DFT results

According to r2SCAN, orthorhombic TaNb₂N₃ [Immm] has a density of states within about 0.2 eV of the Fermi level of 0.446 states/eV per atom.
At the PBEsol level, tetragonal MgRuCo₂C [P4/mmm] shows a density of states within about 0.2 eV of the Fermi level of 1.034 states/eV per atom, a spin polarisation near the Fermi level of -52.96 %, a shear modulus (Hill average) of 113.6 GPa, a Young's modulus (Hill average) of 282.4 GPa, an elastic constant C11 of 337.0 GPa and an elastic constant C12 of 46.00 GPa.
According to PBEsol, monoclinic Ti₄Mo₃ [C2/m] (+3% biaxial strain parallel to (100), zero out-of-plane strain) (remark: doubtful: the average over energy may be far from the value at the Fermi level itself, and can even change the other way) has a density of states within about 0.2 eV of the Fermi level of 1.390 states/eV per atom.
At the r2SCAN level, orthorhombic CaIrNi [Imma] shows a density of states within about 0.2 eV of the Fermi level of 0.670 states/eV per atom.
According to HSEsol, Ti3Co2Cu [P4/mmm] (+1.5% shear strain between [001] and [100]) has a density of states within about 0.2 eV of the Fermi level of 0.844 states/eV per atom, an energy relative to the unstrained cell of 0.496 meV/atom and a shear stress of 0.796 GPa.
According to PBEsol, tetragonal La₂Fe₃ZnSb₄ [P-4m2] has a density of states within about 0.2 eV of the Fermi level of 0.890 states/eV per atom, a spin polarisation near the Fermi level of -33.62 % and a largest spin moment on one atom of 2.284 μB.
According to r²SCAN+rVV10, MgFeRh4Al2 [P4/mmm] has a density of states within about 0.2 eV of the Fermi level of 0.172 states/eV per atom, a spin polarisation near the Fermi level of 3.03 % and a largest spin moment on one atom of 3.434 μB.
At the PBEsol level, tetragonal TaMo₈ [I4/mmm] shows a density of states within about 0.2 eV of the Fermi level of 0.559 states/eV per atom.